Simulation summary

r²SCAN gives C on O's site with added H near the interface of amorphous HfO2 on amorphous InGaZnO4 (1.0 Å into the amorphous InGaZnO4 from interface 2) (remark: one site in one model; one charge is only metastable; the passivant doesn't stay bonded at the defect; includes a wider rearrangement of the stack; an unsure charge correction; the same calculation in HSE06 missed its lab check) a (+7/+6) charge transition level above the a-InGaZnO<sub>4</sub> VBM of 2.85 eV and a (+5/+4) charge transition level above the a-InGaZnO<sub>4</sub> VBM of 3.31 eV.